Computed values

[PET-OMat-S (machine-learned potential)] RuCoAl in Cmcm, (001) surface, 6.4 Å film: surface energy = 1.7 J/m²
[DFT-PBE] GeSiO4 (110) surface in C222_1, film thickness 10.2 Å: surface energy = 1.0 J/m²
[DFT-PBE] AgFeAs in P4/nmm, (001) surface, 12.2 Å film (remark: doubtful): surface energy = 0.7 J/m²
[PBE+D3(BJ)] theta-aluminium oxide (100) surface, film thickness 11.4 Å (remark: doubtful: it includes the strain energy of another functional's geometry): surface energy = 0.9 J/m²; vs experiment: Al2O3 (phase not stated): mean surface energy = 0.905 J/m² (face)
[MACE-MPA-0 (machine-learned potential)] InGaBi2 in P3m1, (11-20) surface, 4.6 Å film: surface energy = 0.2 J/m²
[MACE-MPA-0 (machine-learned potential)] TiCrAlC in P-3m1, (10-10) surface, 7.7 Å film: surface energy = 2.7 J/m²
[MACE-MPA-0 (machine-learned potential)] TiGaSb (100) surface in Fdd2, film thickness 4.0 Å: surface energy = 1.0 J/m²
[DFT-PBE] GaBSb2 (11-20) surface in R3m, film thickness 6.1 Å: surface energy = 0.3 J/m²
[DFT-PBEsol] rocksalt hafnium mononitride (110) surface in Fm-3m, film thickness 7.9 Å: surface energy = 3.1 J/m²
[DFT-PBEsol] In2Ga2AlP5 (010) surface in Cm, film thickness 4.0 Å: surface energy = 0.6 J/m²
[DFT-PBE] HfZrSi4 (100) surface in Pmma, film thickness 7.3 Å: surface energy = 1.5 J/m²
[DFT (LDA)] Li3GaAl2O6 (100) surface in C2/m, film thickness 8.7 Å (remark: doubtful: it includes the strain energy of another functional's geometry): surface energy = 2.5 J/m²
[PBEsol+D3] Ga3PAsSb (11-20) surface in P3m1, film thickness 6.1 Å (remark: doubtful: it includes the strain energy of another functional's geometry): surface energy = 0.8 J/m²
[DFT-PBE] bismuth oxyselenide (100) surface in I4/mmm, film thickness 3.9 Å: surface energy = 0.3 J/m²
[DFT (LDA)] rock-salt AgBr in Fm-3m, (001) surface, 11.7 Å film (remark: doubtful: it includes the strain energy of another functional's geometry): surface energy = 0.3 J/m²
[MACE-MPA-0 (machine-learned potential)] Ag2Ni3Sn2 (010) surface in Cm, film thickness 8.0 Å: surface energy = 0.9 J/m²
[DFT-PBEsol] CdZn2S2Se in Imm2, (100) surface, 3.9 Å film: surface energy = 0.4 J/m²
[DFT-PBE] TaNbC2 (11-20) surface in P-6m2, film thickness 9.1 Å (remark: doubtful: it includes the strain energy of another functional's geometry): surface energy = 2.5 J/m²
[DFT-PBE] Pb2STe (010) surface in C2/m, film thickness 11.0 Å (remark: doubtful: it includes the strain energy of another functional's geometry): surface energy = 0.3 J/m²
[rev-vdW-DF2] FeCoNi in P3m1, (11-20) surface, 6.2 Å film (remark: doubtful: it includes the strain energy of another functional's geometry): surface energy = 2.6 J/m²
[SCAN] GaPO4 in I-4, (100) surface, 7.4 Å film (remark: doubtful: it includes the strain energy of another functional's geometry): surface energy = 1.0 J/m²
[DFT-PBE] GeSi3C3Sn (11-20) surface in P3m1, film thickness 5.0 Å (remark: doubtful: it includes the strain energy of another functional's geometry): surface energy = 1.1 J/m²
[DFT-PBE] chalcopyrite AgAlSe2 in I-42d, (110) surface, 10.7 Å film: surface energy = 0.3 J/m²
[MACE-MPA-0 (machine-learned potential)] CoPtAl2 (001) surface in P2_1, film thickness 14.2 Å: surface energy = 2.1 J/m²